Computed values

* Sr2TiGeO6 (Fm-3m), temperature: 600, bands: hse06, doping: 21: Boltzmann transport at a constant relaxation time (r²SCAN's bands fitted to HSE06's, with spin-orbit coupling) thermopower at 600 K for hole doping of 10²¹ cm⁻³ within the constant scattering time approximation 205 uV/K, conductivity mass for p-type doping of 10²¹ cm⁻³ at 600 K 1.75 m_e, hole complexity factor at 600 K and p = 10²¹ cm⁻³ 4.8, peak thermoelectric power factor (PF) for holes at 600 K with a constant relaxation time of 10 fs 67.7 μW/(cm K²), best-axis power factor S²σ at optimal hole doping at 600 K for a relaxation time of 10 fs 67.7 μW/(cm K²), peak σS² along the most favourable axis relative to σS² along the least favourable axis at equal p-type doping (600 K) 1.0
* Li₂Mo₃S₄ (R-3), temperature: 600, bands: hse06, doping: 21: Boltzmann transport at a constant relaxation time (r²SCAN's bands fitted to HSE06's, with spin-orbit coupling) thermopower at 600 K for hole doping of 10²¹ cm⁻³ within the constant scattering time approximation 182 uV/K, conductivity mass for p-type doping of 10²¹ cm⁻³ at 600 K 4.90 m_e, hole complexity factor at 600 K and p = 10²¹ cm⁻³ 0.8, peak thermoelectric power factor (PF) for holes at 600 K with a constant relaxation time of 10 fs 19.1 μW/(cm K²), best-axis power factor S²σ at optimal hole doping at 600 K for a relaxation time of 10 fs 24.7 μW/(cm K²), peak σS² along the most favourable axis relative to σS² along the least favourable axis at equal p-type doping (600 K) 1.5
* CuCl (P3121), temperature: 600, doping: 21: a constant relaxation time in r²SCAN with spin-orbit coupling thermopower at 600 K for hole doping of 10²¹ cm⁻³ within the constant scattering time approximation 228 uV/K